Computed values

r2SCAN+D4 predicts that YSbSe$_3$ in P2$_1$/m, #11 has a formation energy per atom of -1.21 eV/atom.

r2SCAN gives W$_3$MnB$_4$ in Pmm2, #25 a formation energy per atom of -0.40 eV/atom.

r2SCAN gives Ra$_2$Sc$_2$O$_5$ in Pbam, #55 a formation energy per atom of -3.32 eV/atom.

r2SCAN+rVV10 predicts that SrScPt in P4/nmm, #129 has a formation energy per atom of -0.86 eV/atom.

r2SCAN gives RaSr$_2$O$_3$ in P$\bar{3}$m1, #164 a formation energy per atom of -2.79 eV/atom.

r2SCAN gives SrCa$_3$O$_4$ in R$\bar{3}$m, #166 a formation energy per atom of -3.15 eV/atom.

r2SCAN gives Cu$_2$CdGeTe$_2$S$_2$ in C2, #5 a formation energy per atom of -0.34 eV/atom.

r2SCAN+rVV10 predicts that InAsTe$_3$ in P3m1, #156 has a formation energy per atom of -0.17 eV/atom.

LDA predicts that NbGeSb in P4/nmm, #129 has a formation energy per atom of -0.42 eV/atom.

r2SCAN+rVV10 gives TlAuTe$_3$ in C2/c, #15 a formation energy per atom of -0.13 eV/atom.

r2SCAN+rVV10 predicts that Ca$_3$MgTe$_4$ in P4/mmm, #123 has a formation energy per atom of -1.67 eV/atom.

HSE06+D3 predicts that BiInO$_4$ in Cmmm, #65 has a formation energy per atom of -1.17 eV/atom.

r2SCAN+U gives Zn$_3$CoFe$_8$O$_{16}$ in R3m, #160 a formation energy per atom of -1.68 eV/atom.

r2SCAN+rVV10 predicts that MgHgCd$_2$S$_4$ in Pmn2$_1$, #31 has a formation energy per atom of -0.85 eV/atom.

r2SCAN predicts that Pd2SeS in P-4m2 has a formation energy per atom of -0.40 eV/atom.

r2SCAN predicts that TaPt$_{12}$Ag$_3$ in P4/mmm, #123 has a formation energy per atom of -0.22 eV/atom.